DFT results

r2SCAN+rVV10 run on w-AlN:Sc with Sc at 16.7% of cation sites, (0001) film, biaxial strain ε = +2%, one quasi-random cation arrangement in an Al₄₀Sc₈N₄₈ cell finished: mass per unit volume = 3.270 g cm⁻³, effective polar phonon frequency for E ⊥ c = 617 cm-1, effective polar-mode frequency along the c-axis = 517 cm-1
HSE06 on r2SCAN geometries run on amorphous mixed oxide of indium, gallium and zinc in the atomic proportions 2:1:1, Zn atom (with a share of the trapped electrons; neighbours O at 1.93, 1.95 and 2.13 Å; nearest metal In at 2.64 Å; 1.68 Å from the defect) at an O vacancy (charge 0; the missing O was bonded to 3 In and 1 Zn; nearest metals Zn at 1.7 Å, In at 2.1 Å, In at 2.1 Å, In at 2.6 Å and In at 3.5 Å) (remark: such values missed their lab check; a learned potential made the glass) finished: ⁶⁷Zn quadrupolar coupling constant C_Q = 19.4 MHz, quadrupolar asymmetry = 0.18